DFT results

Calculations on Br1 Cr1 Se1 [Pmmn] with Boltzmann equation in r2SCAN+rVV10 yield a wave-like tunneling fraction of the lattice thermal conductivity at 300 K from the Boltzmann transport equation with r2SCAN of 0.54 % and a r2SCAN+vdW average phonon linewidth-to-frequency ratio at 300 K of 0.8 %.
Calculations on HfTeSe4 [P2/m] with Boltzmann equation in r2SCAN+rVV10 yield a wave-like tunneling fraction of the lattice thermal conductivity at 300 K from the Boltzmann transport equation with r2SCAN of 3.41 %, a ratio of κL in the most conductive direction to that in the least conductive at 300 K (Boltzmann transport, r²SCAN) of 4.39, a worst-direction phonon thermal conductivity kph at 300 K (Boltzmann transport, r2SCAN) of 1.36 W m-1 K-1, a ⟨Γ/ω⟩ (phonon BTE, r2SCAN, 300 K) of 3.77 % and a mean phonon thermal conductivity κph at 300 K calculated using r2SCAN with van der Waals corrections of 4.39 W m-1 K-1.